Formula & Space group & Case & Theory & Remark & Result \\
\hline
the gas-phase dissociation TiCl(OH)3⁺ → Ti(OH)3⁺ + Cl & - & - & ωB97M-V//ωB97X-D3(BJ) & not checked against measurements & fragmentation energy at 0 K 1.03 eV \\
amorphous InGaZnO4 of low density (4.75 g/cm³) & - & O atom (bonded to 1 Ga and 3 Zn; to 1 Ga and 2 Zn without the defect; 2.44 Å from the defect) at an O vacancy holding one H (charge +1; as H on metal; the missing O was bonded to 2 Ga and 1 Zn; nearest metals Zn at 2.0 Å, Ga at 2.5 Å, Ga at 3.3 Å, In at 3.6 Å and In at 3.7 Å) & HSE06 on r²SCAN geometries & such values missed their lab check; a learned potential made the glass; includes a lasting rearrangement of the glass & ¹⁷O NMR quadrupolar coupling parameter C_Q 3.23 MHz \\
isolated Mo atom on suspended defect-free single-layer 2H-WSe$_{2}$, strained 4% biaxially in tension & - & where it lands, in a periodic sheet of 81 atoms & r²SCAN+rVV10 & the spin state depends on the k-mesh & E$_{HOMO}$ vs. vacuum level on the side with the atom -4.13 eV; LUMO energy relative to the vacuum level on the atom's side -3.98 eV \\
H-Ge(111) surface with each top Ge atom singly terminated & - & etch step (*Ge)3GeH + NH3(g) → (*Ge)2GeH(NH2) + *GeH (NH3 breaking the Ge-Ge back bond), 1.25 nm² cell & transition-state theory on HSE06-D3(BJ)//r²SCAN+rVV10 with a ωB97M-V cluster correction & r2SCAN+rVV10 missed its lab check on barriers & log10 of the forward rate per vacant site (s⁻¹) from the gas at a reactant partial pressure of 1 Torr and 25 °C -31.2; log10 of the forward rate per vacant site (s⁻¹) from the gas at a reactant partial pressure of 1 Torr and 250 °C -16.7; log10 of the forward rate per vacant site (s⁻¹) from the gas at a reactant partial pressure of 1 Torr and 600 °C -8.8; log10 of the rate constant in s⁻¹ for passage from the adsorbed state through the TS at 25 °C -25.0 \\
V3B2 & P4/mbm & - & TASK & not checked against measurements & product of bulk resistivity and electron mean free path for current along a, with constant mean free path 17.2 ×10⁻¹⁶ Ω m²; (ρ₀λ)_c, constant mean free path 10.1 ×10⁻¹⁶ Ω m²; orientation-averaged ρ₀λ figure of merit in the constant-mean-free-path approximation 13.9 ×10⁻¹⁶ Ω m² \\
glassy Si$_{4}$O$_{5}$N$_{2}$ & - & one CO molecule, at one cell's bottleneck, in a ring of 7 Si, 3 N and 4 O atoms, centred 2.12 Å from the nearest atom of the undisturbed glass, closest contact C to O 2.42 Å & r²SCAN on r²SCAN+rVV10 geometries & not checked against measurements; a learned potential made the glass; for the intact gas, which may also react with the glass & activation energy for permeation, from the gas phase to the top of the easiest path through the glass 2.31 eV; diffusion activation energy E$_{D}$ (maximum along the most favourable pathway through the glass, measured from the most stable site) 2.19 eV \\
aqueous-phase reaction of H$_{2}$F$_{3}$⁻ with Si(SiH$_{3}$)$_{2}$(OH)-SiH$_{3}$ (Si cluster model) that breaks the Si-Si bond & - & 3 further explicit waters, etchant at 1 mol/L, associative path & PBE0-D3(BJ)/SMD//B3LYP-D4 & this method missed its lab check; in ωB97M-V/SMD it lies below a neighboring minimum, so is no barrier from that side & Gibbs free energy at 25 °C of the 3rd activated complex (Si-F bond making plus 5 hydrogen transfers) minus that of the isolated reactants 72.4 kJ/mol \\
electron-impact dissociative attachment of SiF$_{2}$(OH) gas forming SiF(OH) and F⁻ & - & - & B2GP-PLYP-D3(BJ)//ωB97X-D3(BJ) & not checked against measurements & thermochemical onset at 0 K 1.17 eV \\
antipolar orthorhombic (Pbca) ZrO2 with Si on 12.5% of the cation sites, with the dopants clustered on neighbouring sites & - & stress-free, Zr28Si4O64 cell & HSE06 on r²SCAN+rVV10 geometries & not checked against measurements; the monoclinic phase is strongly distorted & energy difference from the monoclinic phase, E − E$_{monoclinic}$ 120.3 meV per formula unit \\
amorphous In-Ga oxide (In:Ga = 3:1) & - & Ga atom (bonded to 5 O; 3.93 Å from the defect) at an O vacancy holding one H (charge -1; as H on metal; the missing O was bonded to 3 In and 1 Ga; nearest metals In at 2.0 Å, Ga at 2.1 Å, In at 2.5 Å, In at 3.3 Å and In at 3.6 Å) & HSE06 on r²SCAN geometries & such values missed their lab check; a learned potential made the glass; it may ionize in a larger cell; metals trap two of the electrons, and in HSE06 such forms are almost never as stable as charge +1; includes a lasting rearrangement of the glass & ⁷¹Ga C_Q -8.3 MHz \\
aqueous-phase cleavage of the SiHF-Si backbond by HF on an edge of the H-capped Si10 cage model of Si(100) & - & 3 further explicit waters, etchant at 1 mol/L, associative path & LC-ωPBE-D3(BJ)/SMD//B3LYP-D4 & this method missed its lab check & Gibbs free energy of the reactant complex relative to the separated reactants at 25 °C 27.4 kJ/mol; G(first intermediate, adduct) − G(separated reactants) at 25 °C 28.0 kJ/mol; ΔG(TS2, Si–Si cleavage) vs. separated reactants at 25 °C 87.0 kJ/mol; Gibbs free energy of the second intermediate (bond cleaved, new group on the central atom) relative to the separated reactants at 25 °C 81.2 kJ/mol; free energy of the product complex with respect to the isolated reactants at 25 °C -40.5 kJ/mol \\
gaseous Mn(CO)2⁺ & - & quintet, cation of: dicarbonylmanganese & ωB97X-D3(BJ) & - & distance from central Mn to ligand C 2.049 angstrom; C–Mn–C angle 180 ° \\
the reaction BH2OC(CH3)(CHC(CH3)(O))* → BHOC(CH3)(CHC(CH3)(O))* + H* on Mo(321) & - & - & rev-vdW-DF2 & - & length of the breaking B-H bond in the transition state 1.76 angstrom; imaginary frequency of the transition state (magnitude, rigid slab) 375 cm⁻¹; transition-state net Bader charge of the adsorbate -1.80 e; change in forward activation energy on including zero-point energy -0.08 eV \\
Al on Ga's site with added F near the interface of amorphous SiO2 on amorphous InGaZnO4 (model 2) & - & 6.4 Å into the amorphous InGaZnO4 from interface 1 & hybrid DFT (HSE06) & one site in one model; the passivant doesn't stay bonded at the defect & total spin magnetic moment (q = 0) 1 μ_B; peak single-atom spin from Hirshfeld population analysis, on O, in the 0 charge state 0.61 μ_B \\
free-standing rutile (P42/mnm) GeO$_{2}$(110) slab with 4 cation layers & - & bare & LDA on r²SCAN+rVV10 geometries & not checked against measurements & surface energy per unit area (mean of both faces) 1.28 J/m^2; total energy minus that of the bulk rutile (P42/mnm) phase 356.6 meV per cation; magnitude of the vacuum potential step across the slab 0.00 eV \\
the reaction AlH2(EtCp)* → AlH(EtCp)* + H* on Al/Ni-terminated NiAl(110) & - & - & harmonic transition-state theory on rev-vdW-DF2 & this method missed its lab check on barriers; no saddle, as the path falls straight to the products & 200 °C forward rate constant, log10(k/s⁻¹) 10.8; 300 °C forward rate constant, log10(k/s⁻¹) 11.0; 400 °C forward rate constant, log10(k/s⁻¹) 11.1; log10 of the reverse reaction rate per site in s⁻¹ at unit coverages and 300 °C 10.5; common logarithm of the reaction probability per molecule striking the surface from the gas at 300 °C 0.0 \\
gas-phase reaction ZrI(NMe2)3 → Zr(NMe2)3 + I & - & - & a collision-limit estimate on r²SCAN-D4//PBE0-D3(BJ) & not checked against measurements & log10(k∞,max/s⁻¹) at 200 °C -25.3; log10(k∞,max/s⁻¹) at 300 °C -17.9; log10(k∞,max/s⁻¹) at 400 °C -12.7 \\
Sn replacing Ga, plus added H, near the interface of an amorphous Al$_{2}$O$_{3}$ layer on amorphous InGa$_{3}$Zn$_{2}$O$_{8}$ & - & 2.2 Å into the amorphous InGa3Zn2O8 from interface 1 & hybrid DFT (HSE06) & one site in one model & total spin magnetic moment (q = +2) 0.00 μ_B \\
gaseous HfI(NMe2)2 & - & name: bis(dimethylamido)iodohafnium & ωB97M-V without VV10//ωB97X-D3(BJ) & not checked against measurements & isotropic static electronic polarizability 23.2 Å3 \\
PH3 adsorbed on Si-terminated tetragonal MoSi2(112) & - & - & detailed balance with unit sticking on optB88-vdW//rev-vdW-DF2 & the same calculation in rev-vdW-DF2 missed its lab check on binding energies & log₁₀ of the desorption rate coefficient in s⁻¹ at 200 °C 9.7; log₁₀ of the desorption rate coefficient in s⁻¹ at 300 °C 10.6; log₁₀ of the desorption rate coefficient in s⁻¹ at 400 °C 11.2 \\
Si2N2O & Cmc21 & vacancy of O next to a vacancy of O, in its lowest form at each charge & DFT (r2SCAN) & the supercell may bias an open shell's anisotropy; not checked against measurements & lowest principal value of the force dipole tensor at defect charge q = -1, Fermi level at the top of the valence band (positive when it dilates the crystal) -31.1 eV; intermediate principal component of the defect elastic dipole in charge state -1, Fermi energy at the valence-band maximum, positive for a defect that expands the host -7.7 eV; highest principal component of the elastic dipole tensor, P$_{max}$ (charge state -1, Fermi level at the valence band maximum, positive for expansion of the host) -0.4 eV \\
single Al atom on unsupported graphene with a 5-7-7-5 Stone-Wales defect & - & - & RPBE on r²SCAN+rVV10 geometries & not checked against measurements & through-sheet diffusion barrier from where the atom lands 4.42 eV \\
cubic BN & F-43m & P interstitial defect, charge +1, no free-carrier scattering & PBEsol (partly with r²SCAN force constants) + T-matrix and Boltzmann transport & the same calculation in r2SCAN missed its lab check on dopants that give free carriers; the defect's scattering is probably a little low; rough, as it's largely extrapolated to long waves & lattice part of the thermal conductivity at 300 K with 1 × 10²¹ defects per cm³ 68.4 W/m·K \\
regular Hf-O bond near the interface of monoclinic HfO2(001) on amorphous SiO2 & - & 0.3 Å into the monoclinic HfO2 from interface 1, total charge 0, reaction: Hf-O + NH3 → Hf-NH2 + H-O & HISS & one path at one site in one model; not checked against measurements & energy of the initial state with respect to the neutral site plus free NH$_{3}$ -0.87 eV; energy of the transition state with respect to the neutral site plus free NH$_{3}$ 1.50 eV; E$_{FS}$ − E(site⁰) − E(NH$_{3}$, gas) 0.62 eV \\
In(NMe2)3 adsorbed on hydroxylated bixbyite In2O3(111), with 3.4 bridging OH per nm² & - & coverage 0.56 per nm², intact & rev-vdW-DF2//r²SCAN+rVV10 & not checked against measurements; counts from the monomer, though the vapour can be largely dimers; at best metastable, as a reacted form is lower in r2SCAN+rVV10; a bond of the surface opens & adsorbate binding energy E$_{b}$ (more negative = stronger binding) -2.63 eV \\
native oxide of tungsten, modeled as amorphous WO$_{3}$ with 4.1 OH per nm² & - & reaction O-H* + Hf(NMe2)4 → O-Hf(NMe2)3* + HNMe2 (Hf(NMe2)4 = tetrakis(dimethylamido)hafnium) at a full inhibitor layer of trimethoxy(propyl)silane (bound by Si(nPr)(OMe)3 + H* → SiC5H13O2* + CH4O; 2.0 per nm²), 1.46 nm² cell, gas at 10 Pa & transition-state theory on r²SCAN+rVV10 & not checked against measurements; from a constrained structure, not a true saddle; one patch of a glass that a learned potential made; with estimated vibrations & log10 of the reactive sticking coefficient at 250 °C -13.9 \\
rutile-type TiO$_{2}$ with 1 substitutional Al on the Ti sublattice and 1 interstitial H per 8-formula-unit cell & - & lowest arrangement found, (110) film at -2% biaxial strain, space group P1, the ideal rutile cell's axes a ≤ b, single domain at 0 K and fixed strain & DFT (LDA) & the same calculation in r2SCAN+rVV10 missed its lab check; the cell is polar, so this may be a frozen ferroelectric's response; r2SCAN+rVV10 missed a lab check of how strain shifts anatase's soft mode; undoped rutile TiO2 comes out much too soft & field-induced polarization perpendicular to the film at 1 MV/cm, for the softer field polarity 7.28 μC/cm²; stored energy density at an out-of-plane field of 1 MV/cm in the softer direction 3.88 J/cm³ \\
wurtzite GaN & P63mc & interstitial Pt, net spin 1 μB at charge +1 and 0 μB at charge 0 & DFT (r2SCAN) & such values missed their lab check & luminescence band width at 0 K for capture of an electron by the defect with charge +1 0.39 eV \\
gas-phase dissociative electron attachment e⁻ + ZnEt(nBu) → ZnEt⁻ + nBu & - & - & r²SCAN-D4//ωB97X-D3(BJ) & not checked against measurements & thermochemical onset at 0 K 1.95 eV \\
oxygen vacancy near the Al$_{2}$O$_{3}$/Al$_{0.25}$Ga$_{0.75}$N(0001) interface & - & 3.6 Å into the amorphous Al2O3 from interface 1, the Ga face, (0001), of Al0.25Ga0.75N against Al2O3, at a site bonded to 3 Al & TASK & one site in one model; a metastable level in HSE06; includes a wider rearrangement of the stack; not converged with the cell's size; the same calculation in HSE06 missed its lab check & ε(+1/0) − E$_{VBM}$, Al$_{0.25}$Ga$_{0.75}$N 2.65 eV \\
amorphous Al$_{2}$O$_{3}$ sandwiched between TiN(001) electrodes with 5.2 additional O atoms/nm² & - & Al atom (bonded to 4 O at 1.73 to 1.79 Å; 5.0 Å into the amorphous Al2O3 from the electrode's outer plane) in a stack & LAK ΔSCF on r²SCAN geometries & atoms' shifts narrowly missed their lab check; one small model of the interface; the stack has a lower, rebuilt form; the oxide's binding energies are probably too high & Al 2p XPS peak position in binding energy (E$_{F}$ = 0, calibrated to one measured peak) 75.06 eV \\
the gas-phase dissociative ionization e⁻ + MoMeCl → MoMe⁺ + Cl + 2 e⁻ & - & - & PBE0-D3(BJ)//ωB97X-D3(BJ) & not checked against measurements & thermochemical onset at 0 K 11.35 eV \\